Compound; Theory; Remark; Result
Pb0.5Ba0.5TiO3/SrTiO3 heterostructure (substrate: SrTiO3(001)); a dielectric-dependent hybrid+SOC; this method failed a lab check: barrier for electrons; conduction-band offset (SrTiO3 minus Pb0.5Ba0.5TiO3) 0.191 eV
AlP0.8125As0.1875/Al0.5625Ga0.4375As0.125P0.875 heterostructure (substrate: GaP(001)); HSE06+SOC; -; "conduction-band offset (Al0.5625Ga0.4375As0.125P0.875 minus AlP0.8125As0.1875) 0.257 eV; valence-band offset (AlP0.8125As0.1875 minus Al0.5625Ga0.4375As0.125P0.875) -0.196 eV; calculated Eg(AlAs0.1875P0.8125) 2.029 eV; calculated Eg(Al0.5625Ga0.4375As0.125P0.875) 2.091 eV"
β-In0.5Al1.5O3/β-Ga2O3 heterostructure (substrate: β-Al0.75Ga1.25O3(001)); a dielectric-dependent hybrid+SOC; -; "conduction-band offset (β-Ga2O3 minus β-In0.5Al1.5O3) -0.777 eV; calculated Eg(β-In0.5Al1.5O3) 6.148 eV; calculated Eg(β-Ga2O3) 5.210 eV"
β-Ga1.5Al0.5O3/β-In0.5Al1.5O3 heterostructure (substrate: β-Ga2O3(010)); a dielectric-dependent hybrid+SOC; -; "conduction-band offset (β-In0.5Al1.5O3 minus β-Ga1.5Al0.5O3) 0.335 eV; calculated Eg(β-Ga1.5Al0.5O3) 5.440 eV; calculated Eg(β-In0.5Al1.5O3) 6.079 eV"
Bi0.5Y0.5ScO3/Sr0.5Ca0.5Zr0.5Ti0.5O3 heterostructure (substrate: Sr0.5Ca0.5Zr0.5Ti0.5O3(001)); a dielectric-dependent hybrid+SOC; this method failed a lab check: barrier for electrons; conduction-band offset (Sr0.5Ca0.5Zr0.5Ti0.5O3 minus Bi0.5Y0.5ScO3) -0.694 eV
Y0.5Bi0.5Ga0.5Lu0.5O3/AgTaO3 heterostructure (substrate: AgTaO3(001)); a dielectric-dependent hybrid+SOC; this method failed a lab check: barrier for electrons; conduction-band offset (AgTaO3 minus Y0.5Bi0.5Ga0.5Lu0.5O3) -1.223 eV
InP/In0.9375Al0.0625As0.25P0.75 heterostructure (substrate: InP(001)); HSE06+SOC; -; "conduction-band offset (In0.9375Al0.0625As0.25P0.75 minus InP) -0.031 eV; valence-band offset (InP minus In0.9375Al0.0625As0.25P0.75) -0.128 eV; calculated Eg(InP) 1.384 eV; calculated Eg(In0.9375Al0.0625As0.25P0.75) 1.225 eV"
Hg0.375Zn0.625S0.9375Se0.0625/ZnS0.4375Te0.5625 on GaAs(001); HSE06+SOC; -; "conduction-band offset (ZnS0.4375Te0.5625 minus Hg0.375Zn0.625S0.9375Se0.0625) 1.073 eV; valence-band offset (Hg0.375Zn0.625S0.9375Se0.0625 minus ZnS0.4375Te0.5625) -0.881 eV; calculated Eg(Hg0.375Zn0.625S0.9375Se0.0625) 1.790 eV; calculated Eg(ZnS0.4375Te0.5625) 1.982 eV"
Hg0.125Zn0.875S0.6875Te0.3125/In0.625Ga0.375P on Ge(110); HSE06+SOC; this method failed a lab check: barrier for electrons; conduction-band offset (In0.625Ga0.375P minus Hg0.125Zn0.875S0.6875Te0.3125) 0.101 eV
GaAs/Mg0.6875Hg0.3125S heterostructure (substrate: GaAs(110)); HSE06+SOC; this method failed a lab check: barrier for electrons; conduction-band offset (Mg0.6875Hg0.3125S minus GaAs) -0.309 eV
Zn0.8125Mg0.1875O/Mg0.125Cd0.125Zn0.75O heterostructure (substrate: ZnO(10−10)); HSE06+SOC; -; "conduction-band offset (Mg0.125Cd0.125Zn0.75O minus Zn0.8125Mg0.1875O) -0.348 eV; calculated Eg(Mg0.1875Zn0.8125O) 2.844 eV; calculated Eg(Mg0.125Cd0.125Zn0.75O) 2.423 eV"
β-Al1.5Ga0.5O3/β-Al1.5In0.25Ga0.25O3 on β-Al1.5In0.25Ga0.25O3(−201); a dielectric-dependent hybrid+SOC; -; "conduction-band offset (β-Al1.5In0.25Ga0.25O3 minus β-Al1.5Ga0.5O3) -0.221 eV; calculated Eg(β-Al1.5Ga0.5O3) 6.845 eV; calculated Eg(β-Al1.5In0.25Ga0.25O3) 6.357 eV"
AlAs0.8125P0.1875/GaAs0.3125P0.6875 on GaAs(001); HSE06+SOC; -; "conduction-band offset (GaAs0.3125P0.6875 minus AlAs0.8125P0.1875) 0.167 eV; valence-band offset (AlAs0.8125P0.1875 minus GaAs0.3125P0.6875) -0.470 eV; calculated Eg(AlAs0.8125P0.1875) 1.959 eV; calculated Eg(GaAs0.3125P0.6875) 1.656 eV"
Hg0.25Cd0.75Se0.0625Te0.9375/Cd0.4375Mg0.5625Te on CdTe(001); HSE06+SOC; -; "conduction-band offset (Cd0.4375Mg0.5625Te minus Hg0.25Cd0.75Se0.0625Te0.9375) 0.918 eV; valence-band offset (Hg0.25Cd0.75Se0.0625Te0.9375 minus Cd0.4375Mg0.5625Te) 0.470 eV; calculated Eg(Hg0.25Cd0.75Se0.0625Te0.9375) 0.751 eV; calculated Eg(Cd0.4375Mg0.5625Te) 2.139 eV"
GaAs0.9375P0.0625/In0.125Ga0.875As0.625P0.375 on GaAs(001); HSE06+SOC; -; "conduction-band offset (In0.125Ga0.875As0.625P0.375 minus GaAs0.9375P0.0625) 0.030 eV; valence-band offset (GaAs0.9375P0.0625 minus In0.125Ga0.875As0.625P0.375) 0.102 eV; calculated Eg(GaAs0.9375P0.0625) 1.354 eV; calculated Eg(In0.125Ga0.875As0.625P0.375) 1.486 eV"
BiGaO3/BiLu0.5Al0.5O3 heterostructure (substrate: BiGaO3(001)); a dielectric-dependent hybrid+SOC; this method failed a lab check: barrier for electrons; conduction-band offset (BiLu0.5Al0.5O3 minus BiGaO3) 0.172 eV
CdSe0.0625Te0.9375/Hg0.4375Zn0.5625Te on CdTe(001); HSE06+SOC; -; "conduction-band offset (Hg0.4375Zn0.5625Te minus CdSe0.0625Te0.9375) -0.246 eV; valence-band offset (CdSe0.0625Te0.9375 minus Hg0.4375Zn0.5625Te) -0.349 eV; calculated Eg(CdSe0.0625Te0.9375) 1.199 eV; calculated Eg(Hg0.4375Zn0.5625Te) 0.604 eV"
In0.5625Ga0.4375As0.1875Sb0.8125/GaSb heterostructure (substrate: GaSb(001)); HSE06+SOC; -; "conduction-band offset (GaSb minus In0.5625Ga0.4375As0.1875Sb0.8125) 0.335 eV; valence-band offset (In0.5625Ga0.4375As0.1875Sb0.8125 minus GaSb) 0.041 eV; calculated Eg(In0.5625Ga0.4375As0.1875Sb0.8125) 0.213 eV; calculated Eg(GaSb) 0.589 eV"
In0.75Al0.25P/In0.25Al0.75As on In0.75Al0.25P(001); HSE06+SOC; -; "conduction-band offset (In0.25Al0.75As minus In0.75Al0.25P) 0.170 eV; valence-band offset (In0.75Al0.25P minus In0.25Al0.75As) -0.218 eV; calculated Eg(In0.75Al0.25P) 1.963 eV; calculated Eg(In0.25Al0.75As) 1.916 eV"
AlSb/Al0.1875Ga0.8125Sb on InP0.6875Sb0.3125(001); HSE06+SOC; -; "conduction-band offset (Al0.1875Ga0.8125Sb minus AlSb) -0.242 eV; valence-band offset (AlSb minus Al0.1875Ga0.8125Sb) -0.367 eV; calculated Eg(AlSb) 1.419 eV; calculated Eg(Al0.1875Ga0.8125Sb) 0.810 eV"
GaSb0.875As0.125/Ga0.375Al0.625Sb heterostructure (substrate: GaSb(001)); HSE06+SOC; -; "conduction-band offset (Ga0.375Al0.625Sb minus GaSb0.875As0.125) 0.605 eV; valence-band offset (GaSb0.875As0.125 minus Ga0.375Al0.625Sb) 0.259 eV; calculated Eg(GaAs0.125Sb0.875) 0.438 eV; calculated Eg(Al0.625Ga0.375Sb) 1.302 eV"
In0.25Ga0.75As0.6875P0.3125/Al0.25Ga0.75As0.5P0.5 on GaAs(001); HSE06+SOC; -; "conduction-band offset (Al0.25Ga0.75As0.5P0.5 minus In0.25Ga0.75As0.6875P0.3125) 0.276 eV; valence-band offset (In0.25Ga0.75As0.6875P0.3125 minus Al0.25Ga0.75As0.5P0.5) 0.224 eV; calculated Eg(In0.25Ga0.75As0.6875P0.3125) 1.308 eV; calculated Eg(Al0.25Ga0.75As0.5P0.5) 1.807 eV"
Ba0.5Pb0.5TiO3/SrZr0.5Ti0.5O3 on SrZr0.5Ti0.5O3(001); a dielectric-dependent hybrid+SOC; this method failed a lab check: barrier for electrons; conduction-band offset (SrZr0.5Ti0.5O3 minus Ba0.5Pb0.5TiO3) 0.941 eV
In0.5Ga0.5P/Al0.4375Ga0.5625As on In0.8125Al0.1875P(001); HSE06+SOC; -; "conduction-band offset (Al0.4375Ga0.5625As minus In0.5Ga0.5P) 0.138 eV; valence-band offset (In0.5Ga0.5P minus Al0.4375Ga0.5625As) -0.190 eV; calculated Eg(In0.5Ga0.5P) 1.588 eV; calculated Eg(Al0.4375Ga0.5625As) 1.536 eV"